First-principles data

compound & system & theory & remark & etch product desorption energy [eV] \\
\hline
α-AlF$_{3}$(01$\bar{1}$2) with an added AlF$_{3}$ monomer & reaction Al(hfac)3* → Al(hfac)3(g) at the added Al atom (originally bonded to 5 F), A = 1.92 nm² per surface cell & ωB97M-V//r2SCAN+rVV10 & not checked against measurements; a state may be metastable & 3.36 \\
fluorinated α-Al2O3(0001), with 15.3 F per nm² & reaction AlBr2* + F* → Al vacancy + AlFBr2(g) at a top Al atom (originally bonded to 3 O and 3 F), 1.37 nm² cell & ωB97M-V//r2SCAN+rVV10 & not checked against measurements; a state may be metastable & 2.10 \\
fluorinated (110) surface of rutile SnO$_{2}$ bearing 9.3 F atoms per nm² & reaction Sn(acac)3* + F* → Sn vacancy + SnF(acac)3(g) at a top Sn atom (originally bonded to 5 O and 1 F), A = 1.29 nm² per surface cell & r2SCAN+rVV10 & not checked against measurements; a state may be metastable; crowded by its periodic images; sensitive to the slab's thickness & 3.73 \\
Rh(111) with a single adatom & reaction RhCl2(PMe3)* → RhCl2(PMe3)(g) at the added Rh atom (originally bonded to 3 Rh), A = 1.55 nm² per surface cell & rev-vdW-DF2//r2SCAN+rVV10 & not checked against measurements; a state may be metastable; its electronic state is in doubt; r2SCAN+rVV10's magnetism here may be an artefact & 3.68 \\
(10$\bar{1}$4) MgCl$_{2}$ & reaction Mg(hfac)* + Cl* → Mg vacancy + MgCl(hfac)(g) at a top Mg atom (originally bonded to 5 Cl), A = 1.56 nm² per surface cell & HSE06-D3(BJ)//r2SCAN+rVV10 & not checked against measurements & 2.66 \\
GaF3(01-12) at its fivefold site & reaction Ga(PMe3)* + 3 F* → Ga vacancy + GaF3(PMe3)(g) at a top Ga atom (originally bonded to 5 F), 2.01 nm² cell & rev-vdW-DF2//r2SCAN+rVV10 & not checked against measurements & 4.46 \\
chlorine-terminated m-HfO$_{2}$($\bar{1}$11) with a Cl surface density of 9.2 nm⁻² & reaction HfBr4* → Hf vacancy + HfBr4(g) at a top Hf atom (originally bonded to 4 O and 3 Cl), A = 1.31 nm² per surface cell & RPBE//r2SCAN+rVV10 & not checked against measurements; includes the strain of a crowded layer; may include a rearrangement of the surface & -0.56 \\
HfF$_{4}$(100) plus one HfF$_{4}$ unit & reaction Hf(NH3)* + 4 F* → HfF4(NH3)(g) at the added Hf atom (originally bonded to 6 F), A = 1.52 nm² per surface cell & ωB97M-V//r2SCAN+rVV10 & not checked against measurements & 2.73 \\
clean MgO(100) & reaction Mg(hfac)2* + 2 H* (on O) → Mg vacancy holding 2 H + Mg(hfac)2(g) at a top Mg atom (originally bonded to 5 O), A = 1.41 nm² per surface cell & RPBE//r2SCAN+rVV10 & not checked against measurements; a state may be metastable; crowded by its periodic images & 0.34 \\
clean Y$_{2}$O$_{3}$(111) surface of the bixbyite phase & reaction Y(acac)3* + 3 H* (on O) → Y vacancy holding 3 H + Y(acac)3(g) at a top Y atom (originally bonded to 5 O), A = 1.94 nm² per surface cell & ωB97M-V//r2SCAN+rVV10 & not checked against measurements; a state may be metastable & 6.09 \\
β-ZrF4(100) & reaction Zr(CF3COO)* + 3 F* → Zr vacancy + ZrF3(CF3COO)(g) at a top Zr atom (originally bonded to 6 F), 1.54 nm² cell & r2SCAN+rVV10 & not checked against measurements & 4.12 \\
alpha-PdCl$_{2}$(110) & reaction Pd(CO)* + 2 Cl* → Pd vacancy + PdCl2(CO)(g) at a top Pd atom (originally bonded to 4 Cl), A = 1.55 nm² per surface cell & rev-vdW-DF2//r2SCAN+rVV10 & not checked against measurements & 3.10 \\